Compound, Space group, System, Functional, Remark, Result
adlayer of tmeda on Ni/Si-terminated NiSi(010) (axes b < a < c), -, "1.73 nm² cell, tmeda: tetramethylethylenediamine", rev-vdW-DF2, not checked against measurements, average adsorption energy per adsorbate at a coverage of 0.6 nm⁻² (negative if bound) -2.01 eV; average adsorption energy per adsorbate at a coverage of 1.2 nm⁻² (negative if bound) -1.67 eV; average adsorption energy per adsorbate at a coverage of 1.7 nm⁻² (negative if bound) -1.41 eV; average adsorption energy per adsorbate at a coverage of 2.3 nm⁻² (negative if bound) -1.13 eV
Pca2_1 ZrO2:Ge with 3.12% Ge on the cation sublattice and 1.56% uncompensated O vacancies on the O sublattice, -, "stress-free, one quasi-random Zr31GeO63 cell", r²SCAN, not checked against measurements, Hill-averaged bulk modulus 189 GPa; shear modulus (Voigt–Reuss–Hill average) 99 GPa
gaseous HfCl4(OMe2), -, name: tetrachloro(dimethyl ether)hafnium, ωB97M-V without VV10//ωB97X-D3(BJ), not checked against measurements, "α_iso (static, electronic) 18.6 Å^3"
Gd-doped monoclinic Hf0.5Zr0.5O2 (P21/c) with Gd on 6.25% of cation sites and charge-compensating vacancies on 1.56% of O sites, -, "clamped to the polar phase's (001) plane at -3% biaxial strain, in its own lowest orientation, one quasi-random Hf15Zr15Gd2O63 cell", r²SCAN+rVV10, not checked against measurements, shortest lattice parameter of the pseudocubic cell 4.906 Å; b_pc (a_pc ≤ b_pc ≤ c_pc) 5.111 Å; largest of the three pseudocubic cell lengths 5.442 Å
N adatom on free-standing monolayer 2H-MoS2, -, -, HSE06, the same atoms are lower as another defect; not checked against measurements, binding energy of the free neutral atom to the sheet (positive if bound) 0.86 eV
bare Mo(110), -, "surface Mo atom (bonded to 10 Mo, and to O of the adsorbate; 0.2 Å above the adsorbate-free surface's top heavy atom) beside intact adsorbed benzaldehyde, coverage 0.89 per nm²", RPBE ΔSCF on r²SCAN+rVV10 geometries, "its lab check passed, but had no case like this", BE(Mo 3d5/2) relative to the Fermi edge with single-line experimental calibration 228.13 eV; Mo 3d5/2 core-level shift with respect to the substrate line 0.23 eV
diamond cubic Si, -, "arsenic–carbon defect pair (As_Si–C_i), net spin 0 μB at charge +1 and 1 μB at charge 0, in a metastable form at charge 0", r²SCAN, such values missed their lab check, "E(q = +1, R_eq of q = 0) − E(q = +1, R_eq of q = +1) 0.13 eV; HR factor, q = +1, starting at the q = 0 geometry 5.6; effective vibrational energy ħΩ of the charge +1 state along the +1/0 configuration coordinate 23 meV; E(q = 0, R_eq of q = +1) − E(q = 0, R_eq of q = 0) 0.05 eV; HR factor, q = 0, starting at the q = +1 geometry 2.7; effective vibrational energy ħΩ of the charge 0 state along the +1/0 configuration coordinate 19 meV"
HfO2, Pca21, "C on O's site, charge +1, spin 1/2, on the O site with 4 Hf at a mean 2.18 Å, about C1 symmetry, nucleus: C with 1 O at 1.44 Å and 4 Hf at 2.22 to 2.51 Å, part of the defect and with the most spin", HSE06, the electron may be partly the host's own, A(¹³C) principal value (smallest in magnitude) -5.78 MHz; A(¹³C) principal value (second largest in magnitude) -10.3 MHz; A(¹³C) principal value (largest in magnitude) 181 MHz; core-polarization correction to the ¹³C Fermi-contact hyperfine coupling -72.6 MHz
"H2O2 on dehydrated amorphous SiO2 with strained, exposed Si and 1.4 free OH/nm²", -, "coverage 0.69 per nm², intact", r²SCAN+rVV10, "this method missed its lab check; one small patch, and a learned potential made the glass; the surface is metastable, as it has a lower form", "adsorption energy, negative when adsorption is favourable -1.14 eV"
third transition state in the aqueous cleavage of the Si-O bond of Si(OH)3-OTi(OH)3 (a cluster model of a silicate of Ti) by HF with H3O⁺, -, "3 further explicit waters, etchant at 1 mol/L, its parts already together, associative path; at this point: H transfer", B3LYP-D4/C-PCM, -, internuclear distance of the scissile Si–O bond to the leaving group 1.809 Å; magnitude of the unstable-mode frequency 717 cm⁻¹
gaseous FeCp(SiH3)(CO), -, name: carbonyl(cyclopentadienyl)(silyl)iron, PBE0-D3(BJ)//ωB97X-D3(BJ), not checked against measurements; a ground state's spin is unsure, adiabatic ionization potential with rearrangement of the cation 6.92 eV
Al(NMe2)3 adsorbed on bare NiAl(110), -, "coverage 1.08 per nm², intact", r²SCAN+rVV10, -, d_min(Al_ads-Ni_surf) 2.37 Å; d_min(N_ads-Al_surf) 2.04 Å; largest Δr(Al–N) upon adsorption 0.211 Å; largest Δr(C–N) upon adsorption 0.034 Å; largest Δr(C–H) upon adsorption -0.010 Å